First-principles data

A pair made of Ti on the Mg site and interstitial H in periclase (magnesia) (charge +1, C3v symmetry, atom: the defect's H, with 1 Ti, 3 Mg and 3 O as neighbours) was studied in DFT-r2SCAN, where its on-site force constant along the stiffest axis (all other atoms fixed) equals 16.4 eV/Å², its self-force constant along the middle principal axis with the rest of the lattice frozen equals 7.84 eV/Å², its on-site force constant along the softest direction (all other atoms fixed) equals 7.82 eV/Å² and its ΔZPE (H − D, harmonic approximation) equals 90 meV. Within HSE06-D3(BJ)//r2SCAN+rVV10, the reaction Ti* + SiBr4(g) → [1 Si in Ti's place]* + TiBr4(g) at a top Ti atom (originally bonded to 5 O) on pristine rutile TiO2(110) (1.15 nm² cell) (remark: not checked against measurements; sensitive to the slab's thickness) is found to have a ΔE_rxn of the conversion of -0.15 eV. Within DFT-HSE06, a pair made of Ca on the Al site and Ca on the Al site in wurtzite aluminum nitride (charge -1, spin 1/2, about Cs symmetry, nucleus: N with 2 Al at 1.84 Å and 2 Ca at 2.21 to 2.27 Å, with the most spin) is found to have a ¹⁴N principal hyperfine coupling constant (smallest in magnitude) of -18.4 MHz, a ¹⁴N HFC principal value Aii (second largest in magnitude) of -19.1 MHz, a largest-magnitude principal value of the ¹⁴N hyperfine tensor of 89.3 MHz and a core-polarization contribution to the ¹⁴N isotropic hyperfine coupling constant of -35.8 MHz. Within DFT-r2SCAN, an O atom (bonded to 3 In and 1 Zn; 3.86 Å from the defect) at an O vacancy with one H 3.5 Å away (charge -1; as H on metal; the missing O was bonded to 1 In and 3 Zn; the metals nearest to the vacant site are In at 1.6 Å, Zn at 1.9 Å, Zn at 2.6 Å, Zn at 2.6 Å and Zn at 3.0 Å) in a-In-Zn-O (cation ratio In:Zn = 1:5) (remark: not checked against measurements; a learned potential made the glass; metals trap two of the electrons, and in HSE06 such forms are almost never as stable as charge +1; includes a lasting rearrangement of the glass; without the cell's charged background, about 0.2 eV higher per unit of positive charge; with the core hole its sign may differ) is found to have an initial-state O 1s core-level binding energy shift relative to the O average in the defect-free film of -0.08 eV and an initial-state O 1s core-level binding energy shift relative to the same atom in the defect-free structure of -0.19 eV.